First-principles data

Within GGA-PBEsol, MgCdW₂O₈ (P2, monoclinic) is found to have a mean Cd-site bond distance (CN = 6) of 2.253 Å.

Li₃VRuO₅ (P1̄, triclinic) was studied in PBE+U, where its net magnetic moment μ equals 0.10 μB per atom.

Within DFT-LDA, Ag6TeSe5 (P3m1) (+1.5% uniaxial strain along [0001], other dimensions held) is found to have a calculated energy band gap of 0.00 eV.

Within GGA-PBEsol, Cd₄SnGeSi₂N₈ (P1, triclinic) (lattice parameters set to Zn₄SnGeSi₂N₈ values) is found to have a conduction-band effective mass of 0.25 m_0.